Calculated properties

shorted FeCAP made of (001)-oriented Pca21 ZrO2 and Mo(110) electrodes, 10 cation planes thick, bcc Mo strained to fit the film, abrupt single-domain model, polarization counted from cubic fluorite
functional: LDA on r2SCAN+rVV10 geometries
remark: the same calculation in r2SCAN+rVV10 missed its lab check; includes any change in the interface's bonding
ΔΦB for electrons (P away from electrode − P toward electrode): 0.03 eV

shorted FeCAP made of (001)-oriented Pca21 ZrO2 and (111)-oriented, nitrogen-terminated VN electrodes, 8 cation planes thick, rock-salt VN strained to fit the film, abrupt single-domain model, polarization counted from cubic fluorite
functional: RPBE on r2SCAN+rVV10 geometries
remark: the same calculation in r2SCAN+rVV10 missed its lab check; the electrode is strained by up to 5.0%; an electrode reconstructed; includes any change in the interface's bonding
ΔΦB for electrons (P away from electrode − P toward electrode): -0.85 eV

Pca2_1 Hf0.5Zr0.5O2(001) ferroelectric capacitor with Rh(001) electrodes under short-circuit boundary conditions, 8 cation planes thick, ordered alloy, fcc Rh strained to fit the film, abrupt single-domain model, polarization counted from cubic fluorite
functional: PBEsol on r2SCAN+rVV10 geometries
remark: the same calculation in r2SCAN+rVV10 missed its lab check; the electrode is strained by up to 6.2%; an electrode reconstructed; includes any change in the interface's bonding
ΔΦB for electrons (P away from electrode − P toward electrode): -0.65 eV

shorted FeCAP made of (001)-oriented Pca21 Hf0.5Zr0.5O2 and Mo(110) electrodes, 8 cation planes thick, ordered alloy, bcc Mo strained to fit the film, abrupt single-domain model, polarization counted from cubic fluorite, with Sr in place of all the outermost cations and 1 O removed for each outermost cation at its top interface, at the bottom electrode
functional: LDA on r2SCAN+rVV10 geometries
remark: the same calculation in r2SCAN+rVV10 missed its lab check; includes any change in the interface's bonding
ΔΦB for electrons (P away from electrode − P toward electrode): 0.38 eV

short-circuited TiN(111)/wz-AlN(0001)/TiN(111) heterostructure with each electrode terminated by its Ti plane, 8 cation planes thick, rock-salt TiN strained to fit the film, abrupt single-domain model, with 2/3 N added for each outermost cation at its top interface, at the top electrode
functional: PBEsol on r2SCAN+rVV10 geometries
remark: the same calculation in r2SCAN+rVV10 missed its lab check; an electrode reconstructed; includes any change in the interface's bonding
ΔΦB for electrons (P away from electrode − P toward electrode): 0.11 eV

a shorted capacitor of polar (Pca21) Hf0.5Zr0.5O2 (001) between Si-ended CoSi2(001) electrodes, 8 cation planes thick, ordered alloy, fluorite-type CoSi2 strained to fit the film, abrupt single-domain model, polarization counted from cubic fluorite, with 1/2 F added for each outermost cation at its top interface, at the bottom electrode
functional: LDA on r2SCAN+rVV10 geometries
remark: the same calculation in r2SCAN+rVV10 missed its lab check; the electrode is strained by up to 5.1%; an electrode reconstructed; includes any change in the interface's bonding
ΔΦB for electrons (P away from electrode − P toward electrode): -0.06 eV

WSi2(110)/wz-Al0.86Sc0.14N(0001)/WSi2(110) stack in short circuit, 8 cation planes thick, ordered alloy with zigzag chains of the rarer cation, tetragonal WSi2 strained to fit the film, abrupt single-domain model
functional: LDA on r2SCAN+rVV10 geometries
remark: the same calculation in r2SCAN+rVV10 missed its lab check; the electrode is strained by up to 7.7%; an electrode reconstructed; includes any change in the interface's bonding
ΔΦB for electrons (P away from electrode − P toward electrode): -0.37 eV

wurtzite-phase Al0.67Sc0.33N(0001) layer between two tungsten (110) contacts held at the same potential, 8 cation planes thick, ordered alloy with zigzag chains of the rarer cation, bcc W strained to fit the film, abrupt single-domain model, with 1/3 N removed for each outermost cation at its top interface, at the bottom electrode
functional: LDA on r2SCAN+rVV10 geometries
remark: the same calculation in r2SCAN+rVV10 missed its lab check; includes any change in the interface's bonding
ΔΦB for electrons (P away from electrode − P toward electrode): -0.44 eV

shorted FeCAP made of (001)-oriented Pca21 Hf0.5Zr0.5O2 and (100)-oriented, oxygen-terminated IrO2 electrodes, 10 cation planes thick, ordered alloy, rutile IrO2 strained to fit the film, abrupt single-domain model, polarization counted from cubic fluorite
functional: RPBE on r2SCAN+rVV10 geometries
remark: the same calculation in r2SCAN+rVV10 missed its lab check; includes any change in the interface's bonding
ΔΦB for electrons (P away from electrode − P toward electrode): 1.90 eV

shorted FeCAP made of (001)-oriented Pca21 Hf0.5Zr0.5O2 and (111)-oriented, titanium-terminated TiN electrodes, 8 cation planes thick, ordered alloy, rock-salt TiN strained to fit the film, abrupt single-domain model, polarization counted from cubic fluorite, with Zr in place of all the outermost cations at its top interface, at the top electrode
functional: LDA on r2SCAN+rVV10 geometries
remark: the same calculation in r2SCAN+rVV10 missed its lab check; a band edge may be pinned at the Fermi level; electrons in the film probably pin an interface's barrier; includes any change in the interface's bonding
ΔΦB for electrons (P away from electrode − P toward electrode): 0.51 eV

a shorted capacitor of tetragonal (P4mm) KNbO3 (001) between Ru-ended RuAl(001) electrodes, 16 cation planes thick, ending in NbO2 below and KO above, CsCl-type RuAl strained to fit the film, abrupt single-domain model, at the top electrode
functional: TASK on r2SCAN+rVV10 geometries
remark: the same calculation in r2SCAN+rVV10 missed its lab check; the electrode is strained by up to 5.8%; sensitive to the k-mesh; carriers spilled into the film in r2SCAN+rVV10, so barriers and fields reflect a pinned band edge, not the interface; includes any change in the interface's bonding
ΔΦB for electrons (P away from electrode − P toward electrode): 0.48 eV

a shorted capacitor of wurtzite Zn0.67Mg0.33O (0001) between Ni-ended NiAl(001) electrodes, 8 cation planes thick, ordered alloy with zigzag chains of the rarer cation, CsCl-type NiAl strained to fit the film, abrupt single-domain model
functional: PBEsol on r2SCAN+rVV10 geometries
remark: the same calculation in r2SCAN+rVV10 missed its lab check; a band edge is near the Fermi level in r2SCAN+rVV10, so carriers may spill into the film; includes any change in the interface's bonding
ΔΦB for electrons (P away from electrode − P toward electrode): -0.40 eV

shorted FeCAP made of (111)-oriented Pca21 Hf0.5Zr0.5O2 and Ru(0001) electrodes, 6 cation planes thick, ordered alloy, hcp Ru strained to fit the film, abrupt single-domain model, polarization counted from cubic fluorite, with Sn in place of all the outermost cations at its top interface, at the bottom electrode
functional: PBEsol with a finer k-mesh on r2SCAN+rVV10 geometries
remark: the same calculation in r2SCAN+rVV10 missed its lab check; includes any change in the interface's bonding
ΔΦB for electrons (P away from electrode − P toward electrode): -0.24 eV

a shorted capacitor of wurtzite Ga0.67Sc0.33N (0001) between Hf-ended HfN(111) electrodes, 8 cation planes thick, ordered alloy with zigzag chains of the rarer cation, rock-salt HfN strained to fit the film, single domain
functional: RPBE on r2SCAN+rVV10 geometries
remark: the same calculation in r2SCAN+rVV10 missed its lab check; an interface reacted; sensitive to the k-mesh; includes any change in the interface's bonding
ΔΦB for electrons (P away from electrode − P toward electrode): 0.26 eV

wurtzite-phase Al0.67Sc0.33N(0001) layer between two molybdenum (110) contacts held at the same potential, 8 cation planes thick, ordered alloy with zigzag chains of the rarer cation, bcc Mo strained to fit the film, abrupt single-domain model, with Pt in place of the metal of the electrode's first plane at its top interface, at the top electrode
functional: PBEsol on r2SCAN+rVV10 geometries
remark: the same calculation in r2SCAN+rVV10 missed its lab check; an electrode reconstructed; includes any change in the interface's bonding
ΔΦB for electrons (P away from electrode − P toward electrode): 0.20 eV

a shorted capacitor of polar (Pca21) ZrO2 (111) between Ru(0001) electrodes, 6 cation planes thick, hcp Ru strained to fit the film, abrupt single-domain model, polarization counted from cubic fluorite, with 1/2 N added for each outermost cation at its top interface, at the top electrode
functional: RPBE on r2SCAN+rVV10 geometries
remark: the same calculation in r2SCAN+rVV10 missed its lab check; includes any change in the interface's bonding
ΔΦB for electrons (P away from electrode − P toward electrode): -0.11 eV

Pca2_1 Hf0.5Zr0.5O2(111) ferroelectric capacitor with Pt(111) electrodes under short-circuit boundary conditions, 6 cation planes thick, ordered alloy, fcc Pt strained to fit the film, abrupt single-domain model, polarization counted from cubic fluorite, with W in place of all the outermost cations and 1 O added for each outermost cation at its top interface, at the bottom electrode
functional: LDA on r2SCAN+rVV10 geometries
remark: the same calculation in r2SCAN+rVV10 missed its lab check; an electrode reconstructed; sensitive to spin; includes any change in the interface's bonding
ΔΦB for electrons (P away from electrode − P toward electrode): -0.03 eV

short-circuited TiN(111)/wz-Al0.67Sc0.33N(0001)/TiN(111) heterostructure with each electrode terminated by its Ti plane, 8 cation planes thick, ordered alloy with zigzag chains of the rarer cation, rock-salt TiN strained to fit the film, single domain, with Ga in place of all the outermost cations at its top interface, at the bottom electrode
functional: PBEsol with a finer k-mesh on r2SCAN+rVV10 geometries
remark: the same calculation in r2SCAN+rVV10 missed its lab check; the electrode is strained by up to 5.6%; an interface reacted; carriers spilled into the film in r2SCAN+rVV10, so barriers and fields reflect a pinned band edge, not the interface; includes any change in the interface's bonding
ΔΦB for electrons (P away from electrode − P toward electrode): -1.29 eV

a shorted capacitor of wurtzite GaN (0001) between NiO2-ended LaNiO3(001) electrodes, 8 cation planes thick, cubic perovskite LaNiO3 strained to fit the film, single domain
functional: RPBE on r2SCAN+rVV10 geometries
remark: the same calculation in r2SCAN+rVV10 missed its lab check; an electrode reconstructed; an interface reacted; sensitive to spin; includes any change in the interface's bonding
ΔΦB for electrons (P away from electrode − P toward electrode): 0.05 eV

shorted FeCAP made of (001)-oriented Pca21 Hf0.5Zr0.5O2 and W(110) electrodes, 8 cation planes thick, ordered alloy, at -1% biaxial strain, bcc W strained to fit the film, abrupt single-domain model, polarization counted from cubic fluorite
functional: PBEsol with a finer k-mesh on r2SCAN+rVV10 geometries
remark: the same calculation in r2SCAN+rVV10 missed its lab check; includes any change in the interface's bonding
ΔΦB for electrons (P away from electrode − P toward electrode): -0.37 eV

a shorted capacitor of polar (Pca21) ZrO2 (111) between Cr(111) electrodes, 6 cation planes thick, bcc Cr strained to fit the film, abrupt single-domain model, polarization counted from cubic fluorite
functional: RPBE on r2SCAN+rVV10 geometries
remark: the same calculation in r2SCAN+rVV10 missed its lab check; the electrode is strained by up to 6.5%; an electrode reconstructed; sensitive to spin; includes any change in the interface's bonding
ΔΦB for electrons (P away from electrode − P toward electrode): -0.35 eV

tetragonal PbZr0.5Ti0.5O3(001) thin film (space group P4mm) with silver (001) top and bottom electrodes shorted together, 16 cation planes thick, ending in (Zr,Ti)O2 below and PbO above, ordered alloy, fcc Ag strained to fit the film, single domain, at the top electrode
functional: PBEsol on r2SCAN+rVV10 geometries
remark: the same calculation in r2SCAN+rVV10 missed its lab check; sensitive to the k-mesh; an interface reacted; a band edge may be pinned at the Fermi level; includes any change in the interface's bonding
ΔΦB for electrons (P away from electrode − P toward electrode): 0.31 eV

zero-bias (short-circuit) wurtzite GaN(0001) capacitor with two RuO2-terminated SrRuO3(001) contacts, 8 cation planes thick, cubic perovskite SrRuO3 strained to fit the film, single domain
functional: PBEsol with a finer k-mesh on r2SCAN+rVV10 geometries
remark: the same calculation in r2SCAN+rVV10 missed its lab check; an electrode reconstructed; an interface reacted; a band edge may be pinned at the Fermi level; includes any change in the interface's bonding
ΔΦB for electrons (P away from electrode − P toward electrode): 1.08 eV

tetragonal PbZr0.5Ti0.5O3(001) thin film (space group P4mm) with vanadium (001) top and bottom electrodes shorted together, 17 cation planes thick, ending in PbO, ordered alloy, bcc V strained to fit the film, single domain
functional: PBEsol on r2SCAN+rVV10 geometries
remark: the same calculation in r2SCAN+rVV10 missed its lab check; the electrode is strained by up to 5.3%; an interface reacted; includes any change in the interface's bonding
ΔΦB for electrons (P away from electrode − P toward electrode): 0.33 eV

MoSi2(110)/wz-Al0.86Sc0.14N(0001)/MoSi2(110) stack in short circuit, 8 cation planes thick, ordered alloy with zigzag chains of the rarer cation, tetragonal MoSi2 strained to fit the film, abrupt single-domain model
functional: RPBE on r2SCAN+rVV10 geometries
remark: the same calculation in r2SCAN+rVV10 missed its lab check; the electrode is strained by up to 7.5%; an electrode reconstructed; includes any change in the interface's bonding
ΔΦB for electrons (P away from electrode − P toward electrode): -0.25 eV

Pca2_1 Hf0.5Zr0.5O2(111) ferroelectric capacitor with Ir(111) electrodes under short-circuit boundary conditions, 6 cation planes thick, ordered alloy, fcc Ir strained to fit the film, abrupt single-domain model, polarization counted from cubic fluorite, with 1/2 N added for each outermost cation at its top interface, at the bottom electrode
functional: r2SCAN+rVV10
remark: this method missed its lab check; includes any change in the interface's bonding
ΔΦB for electrons (P away from electrode − P toward electrode): -0.17 eV
eff. screening length: -0.026 Å

shorted FeCAP made of (001)-oriented Pca21 Hf0.5Zr0.5O2 and (100)-oriented, oxygen-terminated RuO2 electrodes, 8 cation planes thick, ordered alloy, rutile RuO2 strained to fit the film, abrupt single-domain model, polarization counted from cubic fluorite, with 1/2 O added and 1/2 H added for each outermost cation at its top interface, at the top electrode
functional: PBEsol on r2SCAN+rVV10 geometries
remark: the same calculation in r2SCAN+rVV10 missed its lab check; sensitive to spin; includes any change in the interface's bonding
ΔΦB for electrons (P away from electrode − P toward electrode): -0.02 eV

wurtzite-structured ZnO(0001) thin film with titanium (0001) top and bottom electrodes shorted together, 8 cation planes thick, hcp Ti strained to fit the film, single domain
functional: spin-polarized r2SCAN+rVV10 on geometries relaxed without spin
remark: the same calculation in r2SCAN+rVV10 missed its lab check; an electrode reconstructed; an interface reacted; carriers spilled into the film in r2SCAN+rVV10, so barriers and fields reflect a pinned band edge, not the interface; includes any change in the interface's bonding
ΔΦB for electrons (P away from electrode − P toward electrode): -0.68 eV

shorted FeCAP made of (001)-oriented Pca21 HfO2 and (111)-oriented, titanium-terminated TiN electrodes, 8 cation planes thick, rock-salt TiN strained to fit the film, abrupt single-domain model, polarization counted from cubic fluorite, with 1/2 O added and 1/2 H added for each outermost cation at its top interface, at the top electrode
functional: LDA on r2SCAN+rVV10 geometries
remark: the same calculation in r2SCAN+rVV10 missed its lab check; includes any change in the interface's bonding
ΔΦB for electrons (P away from electrode − P toward electrode): -0.09 eV

shorted FeCAP made of (111)-oriented Pca21 HfO2 and Ru(0001) electrodes, 6 cation planes thick, hcp Ru strained to fit the film, abrupt single-domain model, polarization counted from cubic fluorite, with 1 O added for each outermost cation at its top interface, at the top electrode
functional: LDA on r2SCAN+rVV10 geometries
remark: the same calculation in r2SCAN+rVV10 missed its lab check; includes any change in the interface's bonding
ΔΦB for electrons (P away from electrode − P toward electrode): -0.06 eV